Computed values

Q: What does r2SCAN with spin-orbit coupling in second variation give for FeCa₂ClF₆ [P4/mmm]?
A: The orbital magnetic moment of the most magnetic atom (r2SCAN) is 0.018 μB.

Task: estimate the r2SCAN with spin-orbit coupling in second variation result for IrFeCa₃O₆ [R3̄c].
Answer: orbital magnetic moment of the most magnetic atom (r2SCAN) 0.009 μB